DFT results

| Compound | Symmetry | Case | Method | Remark | Result | experiment |
|---|---|---|---|---|---|---|
| ZnCaGe(11-20) surface | P6₃/mmc | 6.4 Å film | HSE06 | - | DOS near EF (about ±0.2 eV) 0.251 states/eV per atom | - |
| CuNiCoTi | P4mm | - | PBEsol | - | single-crystal elastic constant C12 201.2 GPa; single-crystal elastic constant C13 142.0 GPa; single-crystal elastic constant C33 315.6 GPa; single-crystal elastic constant C44 94.45 GPa; maximum site-projected spin moment 0.343 Bohr magnetons; VRH Poisson's ratio 0.355 | - |
| L12 AuCu3 | Pm-3m | Zn substituting for Cu, 1 in 24 | r2SCAN | - | unit cell dimension a 3.742 Å; mean dopant–neighbour distance over the 12 closest atoms 2.660 Å; per-atom volume change ΔV/V0 0.450 % | - |
| Sb₂Se₃(010) surface | P2₁/m | 6.0 Å film | HISS | doubtful: it includes the strain energy of another functional's geometry | γ_surf 0.27 J/m² | - |
| Co₂Ge(100) surface | Pnma | 9.9 Å film | HISS | - | calculated energy gap 0.00 eV | bulk Co2Ge (hexagonal, P63/mmc): band gap 0 eV (metallic, no gap) |
| Al₄In₂N₃P₃ | P1 | In-site Zn (Zn_In) (site 1 of 2), 1 in 4 | PBEsol | - | energy of substitution -1.38 eV | - |
| GaCr₃C | Cmcm | neutral Ga-site vacancy (V_Ga), 30-atom cell | r2SCAN | doubtful | DOS near EF (about ±0.4 eV) 0.770 states/eV per atom; degree of spin polarisation around EF 15.92 %; M_tot per cell 10.06 Bohr magnetons; maximum site-projected spin moment 2.378 Bohr magnetons | - |
| Ir(0001) surface | P6₃/mmc | 4.4 Å film | r²SCAN+SOC | - | calculated energy gap 0.00 eV | bulk Ir (phase not stated): band gap 0 eV (metallic, no gap) |
| Ga₂LuCeO₆ | R32 | - | PBEsol | - | V/N 11.2 Å³/atom | - |
| KLiZnO2 | C2/m | Bi substituting for Zn, 1 in 6 | SCAN | - | M_tot per cell 1 Bohr magnetons; maximum site-projected spin moment 0.417 Bohr magnetons | - |
| GaScY₂N₄ | C2/m | neutral antisite Ga on the Y sublattice (Ga_Y), 32-atom cell, from the pure elements | PBEsol | - | energy of formation 3.31 eV | - |
| CuCa₂O₃ | Immm | O-site H (H_O) (next to 1 Cu), 6.67% H | LDA | - | DOS near EF (about ±0.4 eV) 0.173 states/eV per atom | - |
| Na4RuH6 | R-3c | Re substituting for Ru, 1 in 4 | r2SCAN | doubtful | maximum site-projected spin moment 0.441 Bohr magnetons | - |
| Sc4AlInSi4 | P4/m | - | PBEsol | - | compression modulus 103 GPa | - |
| Ni₄Cr | I4/m | - | PBEsol+DMFT | - | maximum long-time d-shell magnetic moment in the paramagnetic phase 0.895 Bohr magnetons; maximum equal-time d-shell moment 2.316 Bohr magnetons; quasiparticle mass enhancement 1.779 | - |
| NiSi₂ | - | film with its surfaces parallel to the (311) planes, about 15 Å thick, with Al for the outermost Si | HSE06 | - | calculated energy gap 0.00 eV | - |
| AlAg₅ | Pmmn | Al-site Si (Si_Al), 1 in 4 | PBEsol | - | DOS near EF (about ±0.4 eV) 0.291 states/eV per atom | - |
| MnO₂ | - | film with its surfaces parallel to the (001) planes, about 10 Å thick, with S for the outermost O | r2SCAN | - | maximum site-projected spin moment 2.828 Bohr magnetons | - |
| Sn₆Pd₅Mg₄ | Cm | Mg-site Pb (Pb_Mg) (site 3 of 4), 1 in 12 | r2SCAN | - | DOS near EF (about ±0.4 eV) 0.374 states/eV per atom | - |
| ZnLaSi(11-20) surface | P-6m2 | 23.0 Å film | HSE06 | - | calculated energy gap 0.00 eV | - |
| Cu₆ZrHf | Pmm2 | Cu-site Au (Au_Cu) (site 3 of 4), 1 in 24 | r2SCAN | - | DOS near EF (about ±0.4 eV) 0.447 states/eV per atom | - |
| Ag₂SbAlS₄ | P1 | S-site Se (Se_S) (site 3 of 4), 1 in 16 | PBEsol | - | unit cell dimension a 5.525 Å; lattice parameter b 5.673 Å; unit cell dimension c 6.496 Å; mean dopant–neighbour distance over the 4 closest atoms 2.596 Å; per-atom volume change ΔV/V0 0.736 % | - |
| α-FeSO₄ | - | neutral O-site vacancy (V_O) (2-fold site), 36-atom cell | HISS | - | calculated HOMO-LUMO energy gap ΔEHL 5.132 eV; M_tot per cell 24 Bohr magnetons; maximum site-projected spin moment 3.613 Bohr magnetons | - |
| Bi₃PS₃ | P2₁/m | neutral antisite Bi on the P sublattice (Bi_P), 28-atom cell | N12-SX | - | calculated maximum bandgap in the neighbourhood of the Fermi energy 0.940 eV; calculated HOMO-LUMO energy gap ΔEHL 0.940 eV | - |